r²SCAN gives Ca2LaO6Ru (P-1, triclinic) a total magnetic moment per atom of 0.30 Bohr magnetons per atom.
HSE06 predicts that Co6Fe5Ga (Cmmm, orthorhombic) (shear strain of +0.75% between the [001] and [010] directions) has a total magnetic moment per atom of 2.08 Bohr magnetons per atom.
PBEsol gives Al4Mn3PdY2 (P-4m2, tetragonal) a total magnetic moment per atom of 0.86 Bohr magnetons per atom.
PBEsol gives Co2Fe5Ni (F222, orthorhombic) a total magnetic moment per atom of 2.03 Bohr magnetons per atom.
WC gives Cl4FePd (I-4, tetragonal) (spiral magnetic structure, 90° turn angle) a total magnetic moment per atom of 0.00 Bohr magnetons per atom.
LDA predicts that AgCu2Ni3 (P3m1, trigonal) has a total magnetic moment per atom of 0.16 Bohr magnetons per atom.
r²SCAN gives Co4MnPd4 (I4/mmm, tetragonal) a total magnetic moment per atom of 1.44 Bohr magnetons per atom.
PBEsol+U predicts that BaK2MnO8V2 (P-3m1, trigonal) ((11-20) biaxial strain, ε = +2%) has a total magnetic moment per atom of 0.36 Bohr magnetons per atom.
r2SCAN+rVV10 gives Ca2CuFeO4 (C2/m, monoclinic) (under 4.5 GPa) a total magnetic moment per atom of 0.00 Bohr magnetons per atom.
PBEsol gives Fe5PtPdNi (Amm2) (+1% biaxial strain in the (001) plane, other dimensions held) a total magnetic moment per atom of 1.84 Bohr magnetons per atom.
HSE12s gives O8U3 (P-31m, trigonal) a total magnetic moment per atom of 0.18 Bohr magnetons per atom.
HSE06 gives AsMnRu2 (P4/mmm, tetragonal) (parallel spins) a total magnetic moment per atom of 0.98 Bohr magnetons per atom.
WC gives LaMnIn5 (P4/mmm) (+0.5% biaxial strain in the (100) plane) a total magnetic moment per atom of 0.40 Bohr magnetons per atom.
MVS predicts that CoPd2Zn (P4mm, tetragonal) has a total magnetic moment per atom of 0.51 Bohr magnetons per atom.
r2SCAN+rVV10 gives FeCo3 (I4/mmm) a total magnetic moment per atom of 2.03 Bohr magnetons per atom.
PBEsol+SOC gives VRh (Pmma) (on the lattice of NbRh) a total magnetic moment per atom of 0.41 Bohr magnetons per atom.
PBEsol gives Co2Fe3NiPt6 (Amm2, orthorhombic) (under 3 GPa) a total magnetic moment per atom of 1.27 Bohr magnetons per atom.
r²SCAN gives Co3Fe3Pt2 (Fmmm, orthorhombic) ((010) biaxial strain, ε = -1.5%) (remark: doubtful: it relaxed to a cell whose proportions differ from the given one's by over 8%) a total magnetic moment per atom of 1.96 Bohr magnetons per atom.
r²SCAN predicts that Cu2CrGeSe4 (I-42m) (+3% biaxial strain in the (001) plane, other dimensions held) has a total magnetic moment per atom of 0.50 Bohr magnetons per atom.
HSE06 predicts that Ga2GdLaNi4 (P-6m2, hexagonal) has a total magnetic moment per atom of 0.92 Bohr magnetons per atom.
rMS-RPBEl predicts that TaFeAgO6 (P312) has a total magnetic moment per atom of 0.26 Bohr magnetons per atom.
HSEsol predicts that ClCs2F5NaV (I4mm, tetragonal) (alternating spin-up and spin-down (101) planes) has a total magnetic moment per atom of 0.00 Bohr magnetons per atom.
HSE06 gives D019 Co3W (P6_3/mmc, hexagonal) ((0001) biaxial strain, ε = +1.2%) a total magnetic moment per atom of 0.65 Bohr magnetons per atom.
LDA gives HfSiV (P-62m, hexagonal) a total magnetic moment per atom of 0.14 Bohr magnetons per atom.